Computed values

compound; case; functional; result
gaseous ZnBr2; name: zinc dibromide; ωB97X-D3(BJ); "Zn(center)–Br(ligand) distance 2.219 Å; Br-Zn-Br bond angle 180 °"
gaseous ZnBrI; name: bromoiodozinc; ωB97X-D3(BJ); "interatomic distance d(Zn-Br) 2.225 Å; interatomic distance d(Zn-I) 2.393 Å; angle Br-Zn-I 180 °"